Computed values

Q: What does transition-state theory on HSE06-D3(BJ)//r²SCAN+rVV10 give for the reaction C2H5* → H* + C2H4(g) (β-hydride elimination; the group's β H atom goes to a surface Ga atom that is two bonds from its site) at two bonded surface atoms (Ga-C2H5 and bare As) on otherwise clean GaAs(111)A-2×2 (lateral cell area of 1.66 nm²) (remark: not checked against measurements)?
A: The log10 of the rate constant of crossing the barrier in s⁻¹ (400 °C) is -0.2, the log10 of the rate constant of crossing the barrier in s⁻¹ (550 °C) is 2.2 and the log10 of the rate constant of crossing the barrier in s⁻¹ (700 °C) is 3.9.

Task: estimate the transition-state theory on rev-vdW-DF2//r²SCAN+rVV10 result for the reaction P (second layer) + Si (top layer) → P (top layer) + Si (second layer) (direct exchange between the top two layers; the two bonded atoms swap places directly, with no adatom or vacancy to help) on clean Si(001)-2×1, strained by +1.5% in its plane (2.44 nm² cell) (remark: not checked against measurements; a bare dimer is flat rather than buckled in some state; a higher saddle may lie on the way; its electronic state is in doubt; on this stretched face a flat dimer may be lower).
Answer: log10 of the rate constant of crossing the barrier in s⁻¹ (400 °C) 3.2, log10 of the rate constant of crossing the barrier in s⁻¹ (600 °C) 5.5, log10 of the rate constant of crossing the barrier in s⁻¹ (800 °C) 6.9 and log10 of the rate constant of crossing the barrier in s⁻¹ (1000 °C) 7.9

Q: What does transition-state theory on rev-vdW-DF2//r²SCAN+rVV10 give for the reaction O-H* + Hf(NMe2)4 → O-Hf(NMe2)3* + HNMe2 (first ligand exchange) on hydroxylated wurtzite ZnO(0001), with 5.6 bridging OH per nm² (1.08 nm² cell) (remark: r2SCAN+rVV10 missed its lab check on barriers; the polar slab has an unscreened field)?
A: The log10 of the rate constant of crossing the barrier in s⁻¹ (from the adsorbed state, 100 °C) is 11.4, the log10 of the rate constant of crossing the barrier in s⁻¹ (from the adsorbed state, 200 °C) is 11.6, the log10 of the rate constant of crossing the barrier in s⁻¹ (from the adsorbed state, 300 °C) is 11.8 and the log10 of the rate constant of crossing the barrier in s⁻¹ (from the adsorbed state, 400 °C) is 11.9.

Q: What does transition-state theory on rev-vdW-DF2//r²SCAN+rVV10 give for the reaction Cl* + H* → HCl(g) (recombinative desorption) at two bonded surface atoms (Ge-Cl and Ge-H) on otherwise H-terminated Si(110) (lateral cell area of 1.25 nm²) (remark: r2SCAN+rVV10 missed its lab check on barriers; the products lie above the transition state)?
A: The log10 of the rate constant of crossing the barrier in s⁻¹ (400 °C) is 0.4, the log10 of the rate constant of crossing the barrier in s⁻¹ (600 °C) is 3.4, the log10 of the rate constant of crossing the barrier in s⁻¹ (800 °C) is 5.2 and the log10 of the rate constant of crossing the barrier in s⁻¹ (1000 °C) is 6.5.

Q: What does transition-state theory on ωB97M-V//r²SCAN+rVV10 give for the reaction O-H* + Hf(NEtMe)4 → O-Hf(NEtMe)3* + HNEtMe (first ligand exchange) on amorphous SiO2 with 4.1 OH per nm² (1.45 nm² cell) (remark: r2SCAN+rVV10 missed its lab check on barriers; a barrierless path may exist; a lower path may exist; one patch of a glass that a learned potential made)?
A: The log10 of the rate constant of crossing the barrier in s⁻¹ (from the adsorbed state, 100 °C) is 10.6, the log10 of the rate constant of crossing the barrier in s⁻¹ (from the adsorbed state, 200 °C) is 11.0, the log10 of the rate constant of crossing the barrier in s⁻¹ (from the adsorbed state, 300 °C) is 11.3 and the log10 of the rate constant of crossing the barrier in s⁻¹ (from the adsorbed state, 400 °C) is 11.5.

Task: estimate the transition-state theory on rev-vdW-DF2//r²SCAN+rVV10 result for the reaction Ge2H6(g) → GeH3* + GeH3* (dissociative adsorption; GeH3 goes to the Si atom and GeH3 to the As atom) at the two atoms of one dimer (bare Si and bare As) on otherwise hydrogen-covered silicon (001)-(2×1) surface (lateral cell area of 2.36 nm²) (remark: r2SCAN+rVV10 missed its lab check on barriers).
Answer: log10 of the rate constant of crossing the barrier in s⁻¹ (from the adsorbed state, 800 °C) 10.3 and log10 of the rate constant of crossing the barrier in s⁻¹ (from the adsorbed state, 1000 °C) 10.6

Q: What does transition-state theory on rev-vdW-DF2//r²SCAN+rVV10 give for the reaction N-InMe2* + NH3 → N-InMe(NH2)* + CH4 (co-reactant's ligand exchange; following N-H* + InMe3 → N-InMe2* + CH4; the grafted In is bonded to one N and two NH2 of the surface) on (0001) surface of β-Si3N4 covered by 6.0 NH2 and 6.0 NH per nm² (lateral cell area of 1.50 nm²) (remark: r2SCAN+rVV10 missed its lab check on barriers)?
A: The log10 of the rate constant of crossing the barrier in s⁻¹ (from the adsorbed state, 300 °C) is 2.0 and the log10 of the rate constant of crossing the barrier in s⁻¹ (from the adsorbed state, 400 °C) is 3.6.

Task: estimate the transition-state theory on r²SCAN+rVV10 result for the reaction C3H8(g) → CH(CH3)2* + H* (dissociative adsorption; CH(CH3)2 goes to the Si atom and H to the C atom) at an atom of a step's edge and a top atom bonded to it (bare C and bare Si) on otherwise H-terminated 4H-SiC(0001) with bilayer steps (lateral cell area of 2.62 nm²) (remark: this method missed its lab check on barriers).
Answer: log10 of the rate constant of crossing the barrier in s⁻¹ (from the adsorbed state, 1100 °C) 9.1 and log10 of the rate constant of crossing the barrier in s⁻¹ (from the adsorbed state, 1350 °C) 9.8

Q: What does transition-state theory on RPBE//r²SCAN+rVV10 give for the reaction SiH2Cl* + H* → SiH2* + HCl(g) (elimination from an adsorbed fragment; the group's Cl leaves with the other site's H) at two bonded surface atoms (Ge-SiH2Cl and Ge-H) on otherwise H-covered Ge(110) (1.36 nm² cell) (remark: not checked against measurements; the products lie above the transition state)?
A: The log10 of the rate constant of crossing the barrier in s⁻¹ (300 °C) is -3.9, the log10 of the rate constant of crossing the barrier in s⁻¹ (400 °C) is -1.5 and the log10 of the rate constant of crossing the barrier in s⁻¹ (500 °C) is 0.4.

Task: estimate the transition-state theory on r²SCAN+rVV10 result for the ligand transfer O* + SOCl2 → O-SOCl* + Cl*, which hands Cl to a top Y atom (originally bonded to 5 O) on Y2O3 (bixbyite), (111) surface, no adsorbates (A = 1.94 nm² per surface cell) (remark: not checked against measurements; a lower path may exist).
Answer: log10 of the rate constant of crossing the barrier in s⁻¹ (from the adsorbed state, 150 °C) 6.1, log10 of the rate constant of crossing the barrier in s⁻¹ (from the adsorbed state, 250 °C) 7.3 and log10 of the rate constant of crossing the barrier in s⁻¹ (from the adsorbed state, 350 °C) 8.1

Task: estimate the transition-state theory on HSE06-D3(BJ)//r²SCAN+rVV10 with a ωB97M-V cluster correction result for the reaction BCl3(g) → BCl2* + Cl* (dissociative adsorption) at two bonded surface atoms (bare Si and bare Si) on otherwise H-terminated Si(110) (lateral cell area of 1.25 nm²) (remark: r2SCAN+rVV10 missed its lab check on barriers; a barrierless path may exist).
Answer: log10 of the rate constant of crossing the barrier in s⁻¹ (from the adsorbed state, 800 °C) 11.8 and log10 of the rate constant of crossing the barrier in s⁻¹ (from the adsorbed state, 1000 °C) 11.9

Task: estimate the transition-state theory on r²SCAN+rVV10 result for the etch step *TiF2 + *O + HF(g) + HF(g) → *TiF2-F + *O-H + HF(g) (HF splitting its H-F bond over TiF2 and O, with a second HF as the proton's relay) on fluorinated anatase TiO2(101), with 5.2 terminal F and 5.2 bridging F per nm² (1.16 nm² slab model) (remark: not checked against measurements).
Answer: log10 of the rate constant of crossing the barrier in s⁻¹ (from the adsorbed state, 25 °C) -7.0, log10 of the rate constant of crossing the barrier in s⁻¹ (from the adsorbed state, 250 °C) 0.7 and log10 of the rate constant of crossing the barrier in s⁻¹ (from the adsorbed state, 600 °C) 4.6

Task: estimate the transition-state theory on HSE06-D3(BJ)//r²SCAN+rVV10 with a ωB97M-V cluster correction result for the reaction Ge2H6(g) → GeH3* + GeH3* (dissociative adsorption) at the two atoms of one dimer (bare Ge and bare Ge) on Si0.75Ge0.25(001) 2×1 surface with spectator H adatoms away from the reaction site, its in-plane lattice fixed to that of Si (−1.0% strain) (lateral cell area of 2.36 nm²) (remark: r2SCAN+rVV10 missed its lab check on barriers; one random arrangement of the alloy).
Answer: log10 of the rate constant of crossing the barrier in s⁻¹ (from the adsorbed state, 800 °C) 7.5 and log10 of the rate constant of crossing the barrier in s⁻¹ (from the adsorbed state, 1000 °C) 8.3

Task: estimate the transition-state theory on HSE06-D3(BJ)//r²SCAN+rVV10 result for the etch step *HfF5 + *O + HF(g) + HF(g) → *HfF5-F + *O-H + HF(g) (HF splitting its H-F bond over HfF5 and O, with a second HF as the proton's relay) on amorphous HfO2 with 6.7×10¹⁴ F atoms/cm² (at a site where one Hf atom starts bonded to F at 1.89, F at 2.06, F at 2.09, F at 2.15, F at 2.16, O at 1.96 Å, 1.19 nm² cell) (remark: not checked against measurements; one patch of a glass that a learned potential made; one site of one small amorphous model; the barrier may be largely the molecule's release from another site; the products lie above the transition state; the surface is metastable, as it has a lower form).
Answer: log10 of the rate constant of crossing the barrier in s⁻¹ (from the adsorbed state, 25 °C) 5.4, log10 of the rate constant of crossing the barrier in s⁻¹ (from the adsorbed state, 250 °C) 8.9 and log10 of the rate constant of crossing the barrier in s⁻¹ (from the adsorbed state, 600 °C) 10.8

Q: What does transition-state theory on rev-vdW-DF2//r²SCAN+rVV10 give for the reaction WCl5 → WCl4* + Cl* (dissociative adsorption) on bare Ir(111) (1.02 nm² cell) (remark: r2SCAN+rVV10 missed its lab check on barriers)?
A: The log10 of the rate constant of crossing the barrier in s⁻¹ (from the adsorbed state, 100 °C) is 9.4, the log10 of the rate constant of crossing the barrier in s⁻¹ (from the adsorbed state, 200 °C) is 10.1, the log10 of the rate constant of crossing the barrier in s⁻¹ (from the adsorbed state, 300 °C) is 10.6 and the log10 of the rate constant of crossing the barrier in s⁻¹ (from the adsorbed state, 400 °C) is 10.9.

Task: estimate the transition-state theory on ωB97M-V//r²SCAN+rVV10 result for the reaction CH3* + H* → CH4(g) (recombinative desorption) at two neighbouring top atoms (In-CH3 and Ga-H) on GaN(0001) with H background coverage around the reaction site (θ_H = 0.75 ML, cell area 1.05 nm²) (remark: r2SCAN+rVV10 missed its lab check on barriers).
Answer: log10 of the rate constant of crossing the barrier in s⁻¹ (700 °C) -2.1, log10 of the rate constant of crossing the barrier in s⁻¹ (900 °C) 0.5 and log10 of the rate constant of crossing the barrier in s⁻¹ (1100 °C) 2.3

Q: What does transition-state theory on HSE06-D3(BJ)//r²SCAN+rVV10 give for the reaction H* + H* → H2(g) (recombinative desorption) at two bonded surface atoms (Ga-H and N-H) on otherwise bare GaN(11-20) (lateral cell area of 1.14 nm²) (remark: r2SCAN+rVV10 missed its lab check on barriers)?
A: The log10 of the rate constant of crossing the barrier in s⁻¹ (700 °C) is 2.6, the log10 of the rate constant of crossing the barrier in s⁻¹ (900 °C) is 4.4 and the log10 of the rate constant of crossing the barrier in s⁻¹ (1100 °C) is 5.7.

Q: What does transition-state theory on RPBE//r²SCAN+rVV10 give for the reaction MoF6 → MoF5* + F* (dissociative adsorption) on bare Al(111) (1.10 nm² cell) (remark: r2SCAN+rVV10 missed its lab check on barriers; a barrierless path may exist)?
A: The log10 of the rate constant of crossing the barrier in s⁻¹ (from the adsorbed state, 100 °C) is 8.0, the log10 of the rate constant of crossing the barrier in s⁻¹ (from the adsorbed state, 200 °C) is 9.1, the log10 of the rate constant of crossing the barrier in s⁻¹ (from the adsorbed state, 300 °C) is 9.7 and the log10 of the rate constant of crossing the barrier in s⁻¹ (from the adsorbed state, 400 °C) is 10.2.

Task: estimate the transition-state theory on ωB97M-V//r²SCAN+rVV10 result for the ligand transfer F* + BCl3 → Cl* + BFCl2, which hands Cl to a top In atom (originally bonded to 3 O and 3 F) on bixbyite-structure In2O3(111) fluorinated to 3.4 F per nm² (A = 1.78 nm² per surface cell) (remark: r2SCAN+rVV10 missed its lab check on barriers; a higher saddle may lie on the way; a lower path may exist; the barrier may be largely the molecule's release from another site).
Answer: log10 of the rate constant of crossing the barrier in s⁻¹ (from the adsorbed state, 150 °C) -3.8, log10 of the rate constant of crossing the barrier in s⁻¹ (from the adsorbed state, 250 °C) -0.5 and log10 of the rate constant of crossing the barrier in s⁻¹ (from the adsorbed state, 350 °C) 1.7

Task: estimate the transition-state theory on rev-vdW-DF2//r²SCAN+rVV10 result for the reaction MoO2Cl2 → MoO2Cl* + Cl* (dissociative adsorption) on clean InP(110) (lateral cell area of 1.47 nm²) (remark: r2SCAN+rVV10 missed its lab check on barriers).
Answer: log10 of the rate constant of crossing the barrier in s⁻¹ (from the adsorbed state, 100 °C) 11.5, log10 of the rate constant of crossing the barrier in s⁻¹ (from the adsorbed state, 200 °C) 11.7, log10 of the rate constant of crossing the barrier in s⁻¹ (from the adsorbed state, 300 °C) 11.9 and log10 of the rate constant of crossing the barrier in s⁻¹ (from the adsorbed state, 400 °C) 11.9

Q: What does transition-state theory on rev-vdW-DF2//r²SCAN+rVV10 give for the etch step *Co + *Br → CoBr(g) (the Co is an adatom, and takes Br from the terrace) on Co(0001) with a terrace Br density of 1.2 per nm² (A = 0.84 nm² per surface cell) (remark: not checked against measurements; the products lie above the transition state)?
A: The log10 of the rate constant of crossing the barrier in s⁻¹ (25 °C) is 7.6, the log10 of the rate constant of crossing the barrier in s⁻¹ (250 °C) is 9.7 and the log10 of the rate constant of crossing the barrier in s⁻¹ (600 °C) is 10.8.

Q: What does transition-state theory on rev-vdW-DF2//r²SCAN+rVV10 give for the reaction N (adatom) + As (top layer) → N (top layer) + As (adatom) (an adatom's exchange into the top layer) on InAs(110) clean surface (lateral cell area of 1.57 nm²) (remark: not checked against measurements)?
A: The log10 of the rate constant of crossing the barrier in s⁻¹ (from an intermediate, 400 °C) is 6.3, the log10 of the rate constant of crossing the barrier in s⁻¹ (from an intermediate, 550 °C) is 7.4 and the log10 of the rate constant of crossing the barrier in s⁻¹ (from an intermediate, 700 °C) is 8.2.

Q: What does transition-state theory on r²SCAN+rVV10 give for the reaction H* + H* → H2(g) (recombinative desorption) at two neighbouring top atoms (N-H and N-H) on AlN(000-1) surface with hydrogen adatoms (θ_H = 0.75 ML, cell area 1.00 nm²) (remark: this method missed its lab check on barriers; a spin crossing wasn't calculated; its electronic state is in doubt; the path was followed in a higher electronic state)?
A: The log10 of the rate constant of crossing the barrier in s⁻¹ (1100 °C) is -4.0, the log10 of the rate constant of crossing the barrier in s⁻¹ (1350 °C) is -1.1 and the log10 of the rate constant of crossing the barrier in s⁻¹ (1600 °C) is 1.1.

Q: What does transition-state theory on ωB97M-V//r²SCAN+rVV10 give for the reaction O-AlMe2* → O-Al(CH2)* + CH4 (hydrogen transfer between ligands; following O-H* + AlMe3 → O-AlMe2* + CH4; the grafted Al is bonded to one O and one OH of the surface) on hydroxylated alpha-Al2O3 (0001) surface with 15.3 bridging OH groups per square nanometre (lateral cell area of 1.37 nm²) (remark: not checked against measurements; a lower path may exist)?
A: The log10 of the rate constant of crossing the barrier in s⁻¹ (100 °C) is -27.3, the log10 of the rate constant of crossing the barrier in s⁻¹ (200 °C) is -18.8, the log10 of the rate constant of crossing the barrier in s⁻¹ (300 °C) is -13.3 and the log10 of the rate constant of crossing the barrier in s⁻¹ (400 °C) is -9.4.

Q: What does transition-state theory on HSE06-D3(BJ)//r²SCAN+rVV10 give for the reaction MoO2Cl2 → MoO2Cl* + Cl* (dissociative adsorption) on bare amorphous InGaZnO4 (1.16 nm² cell) (remark: r2SCAN+rVV10 missed its lab check on barriers; one patch of a glass that a learned potential made)?
A: The log10 of the rate constant of crossing the barrier in s⁻¹ (from the adsorbed state, 100 °C) is 5.3, the log10 of the rate constant of crossing the barrier in s⁻¹ (from the adsorbed state, 200 °C) is 7.0, the log10 of the rate constant of crossing the barrier in s⁻¹ (from the adsorbed state, 300 °C) is 8.1 and the log10 of the rate constant of crossing the barrier in s⁻¹ (from the adsorbed state, 400 °C) is 8.8.

Q: What does transition-state theory on RPBE//r²SCAN+rVV10 give for the reaction Te (adatom) + Si (top layer) → Te (top layer) + Si (adatom) (an adatom's exchange into the top layer) on clean Si(001)-(2×1) surface, εxx = εyy = +3.0% (lateral cell area of 2.51 nm²) (remark: not checked against measurements; a bare dimer is flat rather than buckled in some state; its electronic state is in doubt; on this stretched face a flat dimer may be lower)?
A: The log10 of the rate constant of crossing the barrier in s⁻¹ (from the start of the path, 400 °C) is 2.6, the log10 of the rate constant of crossing the barrier in s⁻¹ (from the start of the path, 600 °C) is 5.0, the log10 of the rate constant of crossing the barrier in s⁻¹ (from the start of the path, 800 °C) is 6.5 and the log10 of the rate constant of crossing the barrier in s⁻¹ (from the start of the path, 1000 °C) is 7.5.

Q: What does transition-state theory on rev-vdW-DF2//r²SCAN+rVV10 give for the ligand transfer F* + Si(CH3)4 → CH3* + SiF(CH3)3, which hands CH3 to a top Hf atom (originally bonded to 6 F) on (100) facet of HfF4 (A = 1.52 nm² per surface cell) (remark: r2SCAN+rVV10 missed its lab check on barriers)?
A: The log10 of the rate constant of crossing the barrier in s⁻¹ (from the adsorbed state, 150 °C) is -4.7, the log10 of the rate constant of crossing the barrier in s⁻¹ (from the adsorbed state, 250 °C) is -1.6 and the log10 of the rate constant of crossing the barrier in s⁻¹ (from the adsorbed state, 350 °C) is 0.6.

Task: estimate the transition-state theory on r²SCAN+rVV10 result for the reaction O-H* + SnI4 → O-SnI3* + HI (first ligand exchange) on (010)-oriented β-Ga2O3 with a hydroxylated surface, 5.8 terminal and 5.8 bridge-bonded OH per nm² (lateral cell area of 1.37 nm²) (remark: this method missed its lab check on barriers; a higher saddle may lie on the way; the products lie above the transition state).
Answer: log10 of the rate constant of crossing the barrier in s⁻¹ (from an intermediate, 100 °C) 1.8, log10 of the rate constant of crossing the barrier in s⁻¹ (from an intermediate, 200 °C) 4.2, log10 of the rate constant of crossing the barrier in s⁻¹ (from an intermediate, 300 °C) 5.8 and log10 of the rate constant of crossing the barrier in s⁻¹ (from an intermediate, 400 °C) 6.9

Task: estimate the transition-state theory on HSE06-D3(BJ)//r²SCAN+rVV10 result for the reaction B(C2H5)3(g) → B(C2H5)2* + C2H5* (dissociative adsorption; B(C2H5)2 goes to the N atom and C2H5 to the In atom) at two bonded surface atoms (bare In and bare N) on InN(10-10) clean surface (lateral cell area of 1.61 nm²) (remark: r2SCAN+rVV10 missed its lab check on barriers).
Answer: log10 of the rate constant of crossing the barrier in s⁻¹ (from the adsorbed state, 400 °C) 10.5, log10 of the rate constant of crossing the barrier in s⁻¹ (from the adsorbed state, 550 °C) 10.9 and log10 of the rate constant of crossing the barrier in s⁻¹ (from the adsorbed state, 700 °C) 11.2

Task: estimate the transition-state theory on r²SCAN+rVV10 result for the reaction Sn (second layer) + Si (top layer) → Sn (top layer) + Si (second layer) (direct exchange between the top two layers; the two bonded atoms swap places directly, with no adatom or vacancy to help) on clean Si(001)-(2×1) surface, εxx = εyy = +1.5% (lateral cell area of 2.44 nm²) (remark: not checked against measurements; a bare dimer is flat rather than buckled in some state; on this stretched face a flat dimer may be lower).
Answer: log10 of the rate constant of crossing the barrier in s⁻¹ (400 °C) 3.7, log10 of the rate constant of crossing the barrier in s⁻¹ (600 °C) 5.9, log10 of the rate constant of crossing the barrier in s⁻¹ (800 °C) 7.2 and log10 of the rate constant of crossing the barrier in s⁻¹ (1000 °C) 8.2

Q: What does transition-state theory on HSE06-D3(BJ)//r²SCAN+rVV10 give for the reaction O-H* + GaEt3 → O-GaEt2* + C2H6 (first ligand exchange) on hydroxylated (110) face of rutile SnO2 with 4.7 terminal OH and 4.7 bridging OH per nm² (lateral cell area of 1.29 nm²) (remark: r2SCAN+rVV10 missed its lab check on barriers; other bonds change too; sensitive to the slab's thickness)?
A: The log10 of the rate constant of crossing the barrier in s⁻¹ (from the adsorbed state, 100 °C) is 7.8, the log10 of the rate constant of crossing the barrier in s⁻¹ (from the adsorbed state, 200 °C) is 8.8, the log10 of the rate constant of crossing the barrier in s⁻¹ (from the adsorbed state, 300 °C) is 9.5 and the log10 of the rate constant of crossing the barrier in s⁻¹ (from the adsorbed state, 400 °C) is 10.0.

Q: What does transition-state theory on RPBE//r²SCAN+rVV10 give for the etch step *ReO + *O → ReO2(g) (the Re is an adatom, and takes O from the terrace) on Re(0001) with 1.0 O per nm² on its terrace (1.05 nm² cell) (remark: not checked against measurements; the products lie above the transition state)?
A: The log10 of the rate constant of crossing the barrier in s⁻¹ (25 °C) is 1.0, the log10 of the rate constant of crossing the barrier in s⁻¹ (250 °C) is 5.8 and the log10 of the rate constant of crossing the barrier in s⁻¹ (600 °C) is 8.4.